Simulation summary

Formula & Space group & System & Theory & Remark & Result \\
\hline
β-Si3N4(0001) terminated with 6.0 NH2 and 6.0 NH groups per nm² & - & reaction N-H* + Si(nPr)Cl3 → N-Si(nPr)Cl2* + HCl (first ligand exchange), 1.50 nm² cell & ωB97M-V//r2SCAN+rVV10 & r2SCAN+rVV10 missed its lab check on barriers & activation energy with respect to the adsorbed reactant 0.55 eV; ΔETS with reactants at infinite separation as reference -0.04 eV \\
α-quartz silicon dioxide & - & potassium in an interstitial position, net spin 1 μB at charge 0 and 0 μB at charge -1, in a metastable form at charge 0 & HSE06 hybrid DFT & one charge is never the lowest (negative U); such barriers missed their lab check, and real ones can be far lower & classical activation energy for electron capture at charge 0, from the CC diagram 0.08 eV; activation barrier for capture of an electron at charge 0, Marcus model 0.00 eV; Marcus barrier for hole capture in charge state -1 1.15 eV \\
aluminum-doped HfO2 in the polar Pca2_1 phase, Al on 6.25% of cation sites with compensating V_O on 1.56% of O sites & - & (001) film at +2% biaxial strain, one quasi-random Hf30Al2O63 cell, uniform polarization reversal with oxygen crossing the cation planes, through Pbcm & r2SCAN+rVV10 & - & mean anion–cation relative displacement 0.785 Å; path-averaged effective charge of an anion -2.07 e \\
TiN(111), with a full layer of NH in the places of the next N & - & reaction N-H* + SiMe3(NMe2) → N-SiMe3* + HNMe2 (first ligand exchange), 0.93 nm² cell & r2SCAN+rVV10 & - & ZPE shift of the forward reaction barrier, from the adsorbed state 0.02 eV; change in the transition-state energy on including ZPE, versus separated reactants 0.03 eV; zero-point vibrational energy (ZPVE) correction to the adsorption energy of the reactant before it reacts 0.01 eV; zero-point vibrational contribution to the energy of reaction, from isolated reactants to isolated products 0.07 eV \\
W(100) without adsorbates & - & one impact of a neutral 25 eV He atom, incident along the normal, on a line that passes 0.53 Å from W at the top and 1.73 Å from W 1.5 Å below the top, slab at 0 K, depths below the host's highest atom, negative above it & r2SCAN molecular dynamics & one trajectory, not a mean & total kinetic energy of the slab atoms after 0.4 fs 0.00 eV; total kinetic energy of the slab atoms after 2.2 fs 0.00 eV; total kinetic energy of the slab atoms after 4.1 fs 0.00 eV; total kinetic energy of the slab atoms after 6 fs 0.00 eV; total kinetic energy of the slab atoms after 8.5 fs 0.27 eV; total kinetic energy of the slab atoms after 11.1 fs 1.20 eV \\
neutral Be atom interacting with a neutral Cl atom in vacuum & - & lowest electronic state found, head-on collision, by centre-of-mass energy & scalar-relativistic LDA & not checked against measurements & r_min at 1 eV 1.285 Å; r_min at 3 eV 1.234 Å; r_min at 10 eV 1.114 Å; r_min at 30 eV 0.932 Å; r_min at 100 eV 0.654 Å; r_min at 300 eV 0.4395 Å \\
bare Ru(0001) versus methylated amorphous SiO2 (a model of SiOCH), with 2.8 Si-CH3 and 1.4 OH per nm² & - & initial uptake of (2,4-dimethylpentadienyl)(ethylcyclopentadienyl)ruthenium with no inhibitor, precursor at 10 Pa & transition-state theory on optB88-vdW//r2SCAN+rVV10 (no better than guessing on published processes) & r2SCAN+rVV10 missed its lab check on sticking probabilities; first steps on ideal surfaces, not a film's selectivity; one patch of a glass that a learned potential made; the limits are for a further step that takes 1 s or no time; the slab may have a lower form; this approach missed its lab check on selectivity; uptake on Ru(0001) may be too high; uptake on SiOCH may be too low & lower bound on the base-10 logarithm of the uptake rate on Ru(0001) relative to SiOCH at 150 °C 7.4; orders of magnitude by which uptake on Ru(0001) is faster than on SiOCH at 150 °C, upper limit 8.9 \\
the reaction CH3CH(CH3)OH* → CH3CH(CH3)O* + H* on Ni(111) & - & - & harmonic transition-state theory on r2SCAN+rVV10//rev-vdW-DF2 & the same calculation in rev-vdW-DF2 missed its lab check on barriers & log10 k_fwd (s⁻¹) at 200 °C 6.9; log10 k_fwd (s⁻¹) at 300 °C 8.0; log10 k_fwd (s⁻¹) at 400 °C 8.8; log10 of the reverse rate constant in s⁻¹ at 300 °C, per site at unit coverages -0.2; log10 of the reactive sticking coefficient at 300 °C -1.1 \\
monolayer PtS2 on a polar monolayer of α-In2Se3-type Ga2S3 & - & 1×1 on 1×1 cells, the polar layer strained to fit, as the polar layer's dipole switches from away from PtS2 to toward it & HSE06 on r2SCAN+rVV10 geometries & not checked against measurements & conduction-band offset shift Δ[Ec(PtS2) − Ec(polar layer)] -1.663 eV; change in the mean on-site electrostatic potential of PtS2 referenced to that of the polar layer 1.680 V \\
reduced-density amorphous InGaZnO4 (ρ = 5.24 g cm⁻³) & - & O atom (bonded to 1 In, 1 Ga and 1 Zn; 2.56 Å from the defect) at an O vacancy holding one H (charge -1; as H on metal; the missing O was bonded to 1 In, 2 Ga and 1 Zn; nearest metals Zn at 1.6 Å, In at 2.0 Å, Ga at 2.3 Å, In at 3.2 Å and Ga at 3.4 Å) & r2SCAN meta-GGA & not checked against measurements; a learned potential made the glass; it may ionize in a larger cell; metals trap two of the electrons, and in HSE06 such forms are almost never as stable as charge +1; without the cell's charged background, about 0.2 eV higher per unit of positive charge; with the core hole its sign may differ & ΔEB(O 1s, initial state) with respect to the pristine-film O average -0.07 eV; initial-state oxygen 1s core-electron binding energy minus that of the same atom without the defect 0.45 eV \\
Pt2Al3 & P-3m1 & off-center substitutional Cl at the Al site, the 1a Al site & PBEsol + defect scattering theory & not checked against measurements; spin-orbit coupling would change it & Tr(Δρ0)/(3c) (c → 0) 27.1 μΩ cm per at.% \\
ferroelectric orthorhombic zirconium dioxide & - & fluorine in an interstitial position & DD-RSH-CAM & this charge state isn't settled & F–Zr nearest-neighbour bond length for charge +3 2.13 Å \\